Calculated properties

Within r2SCAN, ordered MnS0.5Se0.5 (space group P-6m2) (under 4 GPa pressure) (remark: doubtful: it relaxed to a cell whose proportions differ from the given one's by over 8%) is found to have an average volume per atom of 18 Å³ per atom.